Computed values

gaseous GeH3F (name: fluorogermane) was studied in ωB97M-V//ωB97X-D3(BJ), where its ΔE_relax (cation, neutral geometry → rearranged cation geometry) equals -2.38 eV.

gaseous WO2F (name: fluorodioxotungsten) was studied in ωB97M-V//ωB97X-D3(BJ), where its energy of the relaxed cation relative to the cation at the neutral geometry equals -0.52 eV and its ΔE_relax (anion, neutral geometry → anion geometry) equals -0.17 eV.

Within ωB97M-V//ωB97X-D3(BJ), gaseous Sc(SiMe3)Cl2 (name: dichloro(trimethylsilyl)scandium) is found to have a ΔE_relax (cation, neutral geometry → rearranged cation geometry) of -0.96 eV and a ΔE_relax (anion, neutral geometry → anion geometry) of -0.33 eV.

gaseous CHF2I (name: difluoroiodomethane) was studied in ωB97M-V//ωB97X-D3(BJ), where its energy of the relaxed cation relative to the cation at the neutral geometry equals -0.26 eV.

gaseous allyl (name: allyl radical) was studied in ωB97M-V//ωB97X-D3(BJ), where its energy of the relaxed cation relative to the cation at the neutral geometry equals -0.06 eV and its ΔE_relax (anion, neutral geometry → anion geometry) equals -0.06 eV.

Within ωB97M-V//ωB97X-D3(BJ), gaseous Zr(NEtMe)4 (name: tetrakis(ethylmethylamido)zirconium (TEMAZ)) is found to have an energy of the relaxed cation relative to the cation at the neutral geometry of -0.71 eV.

gaseous V(NEtMe) (name: (ethylmethylamido)vanadium) was studied in ωB97M-V//ωB97X-D3(BJ), where its ΔE_relax (cation, neutral geometry → rearranged cation geometry) equals -0.28 eV and its ΔE_relax (anion, neutral geometry → anion geometry) equals -0.08 eV.

gaseous Mo(CO)2(NO) (name: dicarbonyl(nitrosyl)molybdenum) was studied in ωB97M-V//ωB97X-D3(BJ), where its energy of the relaxed cation relative to the cation at the neutral geometry equals -0.54 eV.

gaseous WO2I2 (name: diiododioxotungsten) was studied in ωB97M-V//ωB97X-D3(BJ), where its energy of the relaxed cation relative to the cation at the neutral geometry equals -0.15 eV and its ΔE_relax (anion, neutral geometry → anion geometry) equals -0.48 eV.

gaseous WCl5(SH) (name: pentachloro(sulfanyl)tungsten) was studied in ωB97M-V//ωB97X-D3(BJ), where its energy of the relaxed cation relative to the cation at the neutral geometry equals -0.89 eV and its ΔE_relax (anion, neutral geometry → anion geometry) equals -0.36 eV.

gaseous Ga(vinyl)2 (name: divinylgallium) was studied in ωB97M-V//ωB97X-D3(BJ), where its energy of the relaxed cation relative to the cation at the neutral geometry equals -1.20 eV and its ΔE_relax (anion, neutral geometry → anion geometry) equals -0.49 eV.

gaseous AlCl2(OH2) (name: aquadichloroaluminium) was studied in ωB97M-V//ωB97X-D3(BJ), where its energy of the relaxed cation relative to the cation at the neutral geometry equals -1.48 eV and its energy change of the anion on relaxation from the neutral geometry (anion consists of weakly bound fragments) equals -0.94 eV.

gaseous WCp2 (name: bis(cyclopentadienyl)tungsten) was studied in ωB97M-V//ωB97X-D3(BJ), where its energy of the relaxed cation relative to the cation at the neutral geometry equals -0.17 eV and its ΔE_relax (anion, neutral geometry → anion geometry) equals 0.00 eV.

Within ωB97M-V//ωB97X-D3(BJ), gaseous CHF2CHF2 (name: 1,1,2,2-tetrafluoroethane) is found to have an energy of the relaxed cation relative to the cation at the neutral geometry of -1.22 eV.

Within ωB97M-V//ωB97X-D3(BJ), gaseous WHCl2 (name: dichlorohydridotungsten) is found to have an energy of the relaxed cation relative to the cation at the neutral geometry of -0.31 eV and a ΔE_relax (anion, neutral geometry → anion geometry) of -0.37 eV.

Within ωB97M-V//ωB97X-D3(BJ), gaseous GeH(NMe2)2 (name: bis(dimethylamido)hydridogermanium) is found to have an energy of the relaxed cation relative to the cation at the neutral geometry of -1.01 eV and a ΔE_relax (anion, neutral geometry → anion geometry) of -0.85 eV.

gaseous CFClBr2 (name: dibromochlorofluoromethane) was studied in ωB97M-V//ωB97X-D3(BJ), where its ΔE_relax (cation, neutral geometry → rearranged cation geometry) equals -0.44 eV and its ΔE_relax (anion, neutral geometry → anion geometry) equals -1.18 eV.

gaseous Rh(MeCp)(CO) (name: carbonyl(methylcyclopentadienyl)rhodium) was studied in ωB97M-V//ωB97X-D3(BJ) (remark: a ground state's spin is unsure), where its energy of the relaxed cation relative to the cation at the neutral geometry equals -0.27 eV and its ΔE_relax (anion, neutral geometry → anion geometry) equals -0.31 eV.

gaseous NBr2 (name: nitrogen dibromide) was studied in ωB97M-V//ωB97X-D3(BJ), where its energy of the relaxed cation relative to the cation at the neutral geometry equals -0.21 eV and its energy change of the anion on relaxation from the neutral geometry (anion consists of weakly bound fragments) equals -0.43 eV.

gaseous P(iPr)Cl2 (name: dichloro(isopropyl)phosphine) was studied in ωB97M-V//ωB97X-D3(BJ), where its energy of the relaxed cation relative to the cation at the neutral geometry equals -0.58 eV.

Within ωB97M-V//ωB97X-D3(BJ), gaseous Y(OMe)2 (name: dimethoxoyttrium) is found to have an energy of the relaxed cation relative to the cation at the neutral geometry of -0.11 eV and a ΔE_relax (anion, neutral geometry → anion geometry) of -0.04 eV.

Within ωB97M-V//ωB97X-D3(BJ), gaseous Nb(SiH3)F4 (name: tetrafluoro(silyl)niobium) is found to have a ΔE_relax (cation, neutral geometry → rearranged cation geometry) of -2.64 eV and a ΔE_relax (anion, neutral geometry → anion geometry) of -0.80 eV.

Within ωB97M-V//ωB97X-D3(BJ), gaseous GaCl3(PMe3) (name: trichloro(trimethylphosphine)gallium) is found to have an energy of the relaxed cation relative to the cation at the neutral geometry of -0.80 eV.

gaseous Mo(NtBu)Br2 (name: dibromo(tert-butylimido)molybdenum) was studied in ωB97M-V//ωB97X-D3(BJ), where its energy of the relaxed cation relative to the cation at the neutral geometry equals -0.30 eV.

gaseous FeCl(CO)3 (name: tricarbonylchloroiron) was studied in ωB97M-V//ωB97X-D3(BJ) (remark: a ground state's spin is unsure), where its energy of the relaxed cation relative to the cation at the neutral geometry equals -0.95 eV.

Within ωB97M-V//ωB97X-D3(BJ), gaseous cyclopentanone is found to have an energy of the relaxed cation relative to the cation at the neutral geometry of -0.09 eV.

Within ωB97M-V//ωB97X-D3(BJ), gaseous In(PH3) (name: (phosphine)indium) is found to have an energy of the relaxed cation relative to the cation at the neutral geometry of -0.12 eV and a ΔE_relax (anion, neutral geometry → anion geometry) of -0.07 eV.

Within ωB97M-V//ωB97X-D3(BJ), gaseous TiH2F2 (name: difluorodihydridotitanium) is found to have a ΔE_relax (cation, neutral geometry → rearranged cation geometry) of -4.07 eV and a ΔE_relax (anion, neutral geometry → anion geometry) of -0.38 eV.

Within ωB97M-V//ωB97X-D3(BJ), gaseous Htriaz (name: 1,3-diisopropyltriazene) (remark: the ion is at best metastable) is found to have a ΔE_relax (cation, neutral geometry → rearranged cation geometry) of -1.16 eV.

gaseous pyridazine was studied in ωB97M-V//ωB97X-D3(BJ), where its energy of the relaxed cation relative to the cation at the neutral geometry equals -0.60 eV.

gaseous Ir(dmae) (name: (2-dimethylaminoethoxo)iridium) was studied in ωB97M-V//ωB97X-D3(BJ), where its energy of the relaxed cation relative to the cation at the neutral geometry equals -0.20 eV.

gaseous ZnFBr (name: bromofluorozinc) was studied in ωB97M-V//ωB97X-D3(BJ), where its energy of the relaxed cation relative to the cation at the neutral geometry equals -0.11 eV and its ΔE_relax (anion, neutral geometry → anion geometry) equals -0.78 eV.